Crystal; Symmetry; Theory; Direction-averaged optical dielectric constant; Orientationally averaged refractive index in the long-wavelength limit
monoclinic AgAu2C6LiNa2; C2; PBEsol; 4.371; 2.091